First-principles data

compound & space group & case & theory & remark & result \\
\hline
Ba$_2$PbF$_6$(001) & Immm & film thickness 12.8 Å & PBEsol+D3(BJ) & - & computed minimum direct energy gap 4.992 eV \\
orthorhombic PtSi & Pnma & Mg substituting for Pt, 1 in 16 & r2SCAN-L & doubtful: it includes the strain energy of another functional's geometry & ΔE$_{sub}$ 1.5 eV \\
Pd3Cu & P63/mmc & (0001) surface, 6.7 Å film & DFT (r2SCAN) & - & electron work function 5.2 eV \\
K$_2$FeNiCl$_6$ & C2 & - & DFT (PBEsol) & - & ω$_{max}$(Γ) of the simulation cell 357.9 1/cm; max. atomic spin moment m$_s$ 3.453 Bohr magnetons \\